DFT results

Q: What does r²SCAN+rVV10 give for BaYAgS3 [#12]?
A: The electrons per atom (filled shells, Ag 4d) is 9.9, the band centre from the valence band top (filled shells, Ag 4d) is -3.33 eV, the electrons per atom (filled shells, Ba 5p) is 6.0, the band centre from the valence band top (filled shells, Ba 5p) is -12.44 eV, the electrons per atom (filled shells, Y 4d) is 1.8 and the electrons per atom (filled shells, S 3p) is 5.0.

Q: What does r²SCAN+rVV10 give for CsInCl2 [#12]?
A: The electrons per atom (filled shells, Cs 5p) is 6.0, the band centre from the valence band top (filled shells, Cs 5p) is -7.86 eV, the electrons per atom (filled shells, In 5s) is 1.8, the band centre from the valence band top (filled shells, In 5s) is -2.46 eV, the electrons per atom (filled shells, In 5p) is 1.0 and the electrons per atom (filled shells, Cl 3p) is 5.6.

Task: estimate the r²SCAN+rVV10 result for Ba2CrTiSe6 [#164].
Answer: electrons per atom (filled shells, Se 4p) 4.8 and band centre from the Fermi level (filled shells, Se 4p) -2.36 eV

Q: What does r2SCAN give for Ca2HgOsO6 [R3]?
A: The electrons per atom (filled shells, Hg 5d) is 9.8, the band centre from the valence band top (filled shells, Hg 5d) is -6.51 eV, the electrons per atom (filled shells, Os 5d) is 5.0, the band centre from the valence band top (filled shells, Os 5d) is -5.35 eV, the electrons per atom (filled shells, O 2p) is 5.0 and the band centre from the valence band top (filled shells, O 2p) is -3.57 eV.